Q: What does DFT (r2SCAN) give for La2Ni2Ge2C (C2/m)?
A: The elastic stiffness constant C11 is 101 GPa, the elastic stiffness constant C12 is 76.8 GPa, the elastic stiffness constant C13 is 60.8 GPa, the elastic stiffness constant C22 is 200 GPa, the elastic stiffness constant C23 is 46.3 GPa and the elastic stiffness constant C33 is 138 GPa.

Task: estimate the DFT (r2SCAN) result for La3Y2 (R-3m).
Answer: elastic stiffness constant C11 61.1 GPa, elastic stiffness constant C12 14.4 GPa, elastic stiffness constant C13 8.9 GPa, elastic stiffness constant C33 65.9 GPa, elastic stiffness constant C44 20.0 GPa and elastic stiffness constant C14 -10.1 GPa

Q: What does DFT (r2SCAN) give for Y₂IrSi₃ (Fmmm)?
A: The elastic stiffness constant C11 is 165 GPa, the elastic stiffness constant C12 is 42.0 GPa, the elastic stiffness constant C13 is 51.5 GPa, the elastic stiffness constant C22 is 291 GPa, the elastic stiffness constant C23 is 97.1 GPa and the elastic stiffness constant C33 is 281 GPa.

Task: estimate the r2SCAN+U result for inverse spinel NiCo₂O₄ (Imma).
Answer: elastic stiffness constant C44 85.6 GPa, elastic stiffness constant C55 108 GPa and elastic stiffness constant C66 55.0 GPa